formula, system, theory, volume [Å³/atom]
zinc-blende germanium carbide, +3.6% [111] uniaxial strain, PBE+D3(BJ), 12.3